Calculations on ScIr2In (Fm-3m) (on the lattice of ScNi2In) with DFT (PBEsol) yield an electron-phonon coupling strength λ of 0.043 and an electron mean free path at 300 K of 79.94 nm.
With DFT (PBEsol), we obtain for WP<sub>2</sub> (No. 12) an electron-phonon coupling strength λ of 0.331 and an electron mean free path at 300 K of 6.268 nm.
Calculations on HfNbMo2 (Pm) (on the lattice of TiNbMo2) with DFT (PBEsol) yield an electron-phonon coupling strength λ of 0.606 and an electron mean free path at 300 K of 5.955 nm.
Calculations on Al<sub>3</sub>Ag (No. 63) with DFT (PBEsol) yield an electron-phonon coupling strength λ of 0.512 and an electron mean free path at 300 K of 11.25 nm.
Calculations on Sn<sub>3</sub>AgLa<sub>2</sub> (No. 8) with r2SCAN meta-GGA yield an electron-phonon coupling strength λ of 0.459 and an electron mean free path at 300 K of 4.087 nm.
With r2SCAN meta-GGA, we obtain for Ca2Rh3Co2B4 (Fmmm) an electron-phonon coupling strength λ of 0.459 and an electron mean free path at 300 K of 6.475 nm.
With DFT (PBEsol), we obtain for trigonal BaSi<sub>2</sub> (No. 164) ((11-20)-plane biaxial strain: -2.25%) (remark: doubtful: two programs disagree under PBEsol) an electron-phonon coupling strength λ of 0.484.
Calculations on V3Re (Fm-3m) with DFT (PBEsol) yield an electron-phonon coupling strength λ of 0.421 and an electron mean free path at 300 K of 7.903 nm.
Calculations on Ga4N3As (P3m1) (+3% biaxial strain in the (10-10) plane, other dimensions held) with DFT (PBEsol) yield an electron-phonon coupling strength λ of 0.319 and an electron mean free path at 300 K of 14.68 nm.
With r2SCAN meta-GGA, we obtain for MoRu3 (Pmm2) an electron-phonon coupling strength λ of 0.745 and an electron mean free path at 300 K of 4.632 nm.
Calculations on Sc2ZrZnCu2Al3 (Amm2) with r2SCAN meta-GGA yield an electron-phonon coupling strength λ of 0.668 and an electron mean free path at 300 K of 3.336 nm.
Calculations on LaZr3 (Pmm2) with r2SCAN meta-GGA (remark: doubtful) yield an electron-phonon coupling strength λ of 1.284 and an electron mean free path at 300 K of 1.285 nm.
Calculations on AgAuZr<sub>2</sub> (No. 25) (at the lattice parameters of Zr<sub>2</sub>AuZn) with r2SCAN meta-GGA yield an electron-phonon coupling strength λ of 0.816 and an electron mean free path at 300 K of 2.352 nm.
Calculations on Ni<sub>3</sub>Sb (No. 221) with r2SCAN meta-GGA yield an electron-phonon coupling strength λ of 0.405 and an electron mean free path at 300 K of 3.417 nm.
With r2SCAN meta-GGA, we obtain for In<sub>2</sub>LiIr (No. 225) (at the lattice parameters of IrRhIn<sub>2</sub>) an electron-phonon coupling strength λ of 0.387 and an electron mean free path at 300 K of 12.52 nm.
Calculations on VB (No. 62) with r2SCAN meta-GGA yield an electron-phonon coupling strength λ of 0.166 and an electron mean free path at 300 K of 15.86 nm.
With DFT (PBEsol), we obtain for CaLaPdZn (F-43m) (on the lattice of CaLaPdAu) an electron-phonon coupling strength λ of 0.542 and an electron mean free path at 300 K of 4.378 nm.
Calculations on Ru<sub>2</sub>RhTa (No. 119) with DFT (PBEsol) (remark: doubtful) yield an electron-phonon coupling strength λ of 0.581.
Calculations on TiNb<sub>2</sub>HfC<sub>4</sub> (No. 10) with r2SCAN meta-GGA yield an electron-phonon coupling strength λ of 0.633 and an electron mean free path at 300 K of 4.804 nm.
Calculations on TaNbAl4 (F-43m) (on the lattice of ZrNbAl4) with DFT (PBEsol) yield an electron-phonon coupling strength λ of 0.866 and an electron mean free path at 300 K of 2.704 nm.
Calculations on Zn<sub>4</sub>CuPtLa<sub>2</sub> (No. 38) with r2SCAN meta-GGA yield an electron-phonon coupling strength λ of 0.509 and an electron mean free path at 300 K of 4.338 nm.
With r2SCAN meta-GGA, we obtain for GaSc<sub>4</sub>PS<sub>2</sub> (No. 10) an electron-phonon coupling strength λ of 0.180 and an electron mean free path at 300 K of 12.68 nm.
Calculations on Pt4AuCuSn2 (Amm2) (on the lattice of Ni4AuCuSn2) with DFT (PBEsol) yield an electron-phonon coupling strength λ of 0.285 and an electron mean free path at 300 K of 12.86 nm.
Calculations on Cu3Si (Pm-3m) (on the lattice of Ni3Si) with DFT (PBEsol) yield an electron-phonon coupling strength λ of 0.194 and an electron mean free path at 300 K of 22.85 nm.